CaAg5F8 [I-4] / r2SCAN / net magnetization 0.07 μB per atom